Simulation summary

formula; space group; system; method; remark; result
triclinic Nb₃Mo₂WRu₃Ni₃; P-1, triclinic; -; HSE06; -; volume per atom 14.1 Å3/atom
RuSn2; I4/mcm; -0.8% biaxial strain in the (100) plane; PBEsol; -; lowest zone-center optical phonon frequency (negative if imaginary) 71.21 cm^-1
tetragonal Al₄Sn₂TeS; I-4, tetragonal; -; PBEsol; -; formation energy -0.15 eV atom⁻¹
monoclinic SrRuCdH₆; Cm, monoclinic; -; MS2; doubtful: it includes the strain energy of another functional's geometry; formation energy -0.31 eV atom⁻¹
orthorhombic RuAl₃; Cmcm, orthorhombic; -; r2SCAN; -; electronic density of states near the Fermi level (within about 0.2 eV) 0.337 states/eV per atom
B20 ruthenium monosilicide; -; under uniaxial strain of -1.5% in the [001] direction; CHGNet 0.3.0 (machine-learned potential); -; volume per atom 13.1 Å3/atom
RbCdAsF6; P312; -; r2SCAN; doubtful; CBM effective mass 3.31 mₑ
hexagonal ScCo₃B₂; P6/mmm, hexagonal; -; PBEsol; without LO-TO splitting; maximum zone-center phonon frequency (no LO-TO splitting) 688 cm^-1
tetragonal YRhPO; P4/nmm, tetragonal; -; PBEsol; -; "c33 144.6 GPa; c44 39.66 GPa; ν_VRH 0.310; longitudinal sound velocity vl (polycrystalline) 5.370 km s⁻¹; polycrystalline transverse sound velocity 2.818 km s⁻¹; Debye temperature from elastic constants 379.6 K"
tetragonal Zr₃AgZn₂; P4/mmm, tetragonal; -1.6% equibiaxial strain in (001); PET-MAD-S 1.6 (machine-learned potential); without LO-TO splitting; maximum zone-center phonon frequency (no LO-TO splitting) 190 cm^-1
hexagonal LaNbSi₃; P6₃/mmc, hexagonal; -; r2SCAN; -; electrical resistivity at 300 K 58.0 uOhm cm
monoclinic LuGa₃SiGe₃O₁₄; C2/m, monoclinic; -; PBEsol0; -; calculated E_gap 3.70 eV